First-principles data

Q: What does rev-vdW-DF2 give for the reaction Ru(C6H6)(chd)* → Ru(cyclo[CH2CHCHCHCHCH])(C6H6)* + H* on Al-terminated RuAl(100) precovered with 16.1 H per nm² (1.61 nm² cell, chd: 1,3-cyclohexadiene) (remark: DFT didn't follow the whole path)?
A: The TS C···H distance (bond cleavage) is 1.93 Å, the TS imaginary mode frequency with a frozen slab (absolute value) is 356 cm^-1, the net Bader charge of the adsorbate at the transition state is -1.70 e and the zero-point energy correction to the forward activation energy is -0.21 eV.

Task: estimate the rev-vdW-DF2 result for the reaction Ir(CH2CHCHCH2)(Cp)* → Ir(cyclo[CCHCHCHCH])(CH2CHCHCH2)* + H* on Ir(211) precovered with 1.6 (Cp) per nm² (1.82 nm² cell) (remark: the barrier may be too high, as the path starts above the reactants' lowest state).
Answer: TS C···H distance (bond cleavage) 1.50 Å, TS imaginary mode frequency with a frozen slab (absolute value) 830 cm^-1, net Bader charge of the adsorbate at the transition state -0.45 e and zero-point energy correction to the forward activation energy -0.20 eV

Q: What does rev-vdW-DF2 give for the reaction Rh(C2H4)2(Cp)* → Rh(cyclo[CCHCHCHCH])(C2H4)2* + H* on Rh(111) precovered with 7.6 CO per nm² (lateral cell area: 1.57 nm²)?
A: The TS C···H distance (bond cleavage) is 1.66 Å, the TS imaginary mode frequency with a frozen slab (absolute value) is 630 cm^-1, the net Bader charge of the adsorbate at the transition state is 0.48 e and the zero-point energy correction to the forward activation energy is -0.15 eV.

Task: estimate the rev-vdW-DF2 result for CH3OH(ads) → CH2OH(ads) + H(ads) on acetylacetonate-covered Ru(0001) (2.5 ligands/nm²) (1.59 nm² cell, acac: acetylacetonate) (remark: the barrier may be too high, as the path starts above the reactants' lowest state).
Answer: TS C···H distance (bond cleavage) 1.55 Å, TS imaginary mode frequency with a frozen slab (absolute value) 950 cm^-1, net Bader charge of the adsorbate at the transition state -0.06 e and zero-point energy correction to the forward activation energy -0.15 eV